Computed values

the reaction HCOOH* → HCO* + OH* on Ru(0001) precovered with 9.8 O per nm², 1.02 nm² cell by optB88-vdW//rev-vdW-DF2 (remark: not checked against measurements) -> energy change of the surface reaction, each species adsorbed on its own 0.62 eV
otherwise H-covered Si(001)-2×1, reaction Br* + H* → HBr(g) (recombinative desorption) at facing atoms of two dimer rows (Si-Br and Si-H), 2.36 nm² cell by HSE06-D3(BJ)//r²SCAN+rVV10 (remark: not checked against measurements) -> energy of reaction including desorption of the gaseous product 3.30 eV